{"formula": "TiMnSi", "sg": "Pnma", "xc": "r2SCAN", "worst-axis ρ0λ [×10⁻¹⁶ Ω m²]": 107}
{"formula": "CrHfB4", "sg": "Cmmm", "xc": "r2SCAN", "stiffness matrix element C11 [GPa]": 622, "stiffness matrix element C12 [GPa]": 82.7, "stiffness matrix element C13 [GPa]": 111, "stiffness matrix element C22 [GPa]": 603, "stiffness matrix element C23 [GPa]": 119, "stiffness matrix element C33 [GPa]": 470}
{"formula": "La3Rb4SbS8", "sg": "R-3m", "xc": "HSE06", "calculated E_gap [eV]": 2.84}
{"formula": "EuLiBO3", "sg": "C2/m", "xc": "r2SCAN", "net magnetization [Bohr magnetons per atom]": 1.17}
{"formula": "Mn2CuGeS4", "sg": "I-42m", "xc": "HSE06", "calculated E_gap [eV]": 0.09}
{"formula": "Zn16IrSc2", "sg": "R3m", "case": "recoil-free γ-ray resonance absorption by iridium-193", "xc": "r2SCAN", "isomer shift at Ir nuclei with respect to a metallic Ir absorber [mm/s]": -0.68}
{"formula": "SrZnF4", "sg": "I41/a", "xc": "r2SCAN shifted to the HSE06 gap", "optical absorption edge at 1 μm⁻¹ (direct transitions only) [eV]": 7.68, "calculated blueshift of the absorption onset from the bandgap [eV]": 0.07, "optical absorption edge at 10 μm⁻¹ (direct transitions only) [eV]": 8.53, "direct absorption coefficient at 589 nm [per μm]": 0.00, "ideal solar cell efficiency for a 0.5 μm thick absorber with direct absorption only [%]": 0.0}
{"formula": "NiPt3Si4", "sg": "P21/m", "xc": "r2SCAN", "⟨ε2^inter⟩ (800–2500 nm)": 18}
{"formula": "Ni4Hf3Ge2Si2", "sg": "Immm", "xc": "r2SCAN", "bulk modulus B [GPa]": 180}
{"formula": "UGeTe", "sg": "I4/mmm", "xc": "r2SCAN", "main component Vzz of the EFG tensor at Ge [×10²¹ V/m²]": -23.9, "electric field gradient asymmetry η at the germanium nucleus": 0.69, "magnitude of e²qQ/h at the Ge site [MHz]": 113, "highest nuclear quadrupole resonance frequency of germanium [MHz]": 18.2, "main component Vzz of the EFG tensor at Te [×10²¹ V/m²]": 0.77, "electric field gradient asymmetry η at the tellurium nucleus": 0.00}
{"formula": "SnIn2", "sg": "Fm-3m", "xc": "r2SCAN", "average QTAIM atomic volume of In [Å^3]": 30.4, "average QTAIM atomic volume of Sn [Å^3]": 31.7}
{"formula": "Ni4TbAs2", "sg": "P42/mnm", "xc": "r2SCAN", "formation energy per atom [eV per atom]": -0.66}